According to LAK with a full core hole on r²SCAN geometries, an O atom (of a hydroxyl; neighbours Ga at 1.86 Å (which has 4 O), Zn at 1.97 Å (4 O); H at 0.986 Å; 0.99 Å from the defect) at interstitial H (charge +1; as a hydroxyl; nearest metals Ga at 2.4 Å, Zn at 2.4 Å, Ga at 2.7 Å, Ga at 2.7 Å and Zn at 2.9 Å) in amorphous oxide of Ga and Zn in the atomic ratio 1:1 (spectrum broadened by 1 eV, photon energies calibrated using the experimental ZnO peak) (remark: not checked against measurements; a learned potential made the glass; includes a lasting rearrangement of the glass) has an O K-edge XAS peak cross-section (1st of 2 peaks) of 1.42 Mb and a σ_peak (O K-edge, 2nd of 2 peaks) of 0.45 Mb.